Simulation summary

Crystal  System  Functional  e²qQ/h for ²⁵Mg [MHz]  Voronoi spin population of the atom [electrons]
Mg1 O1  Hg incorporated on the Mg sublattice, charge +2, spin 1, about Oh symmetry, nucleus: Mg with 6 O at 2.03 to 2.13 Å, 4.29 Å from the atom with the most spin, mean of 6 alike  PBEsol on HSE06 geometries  1.59  0.007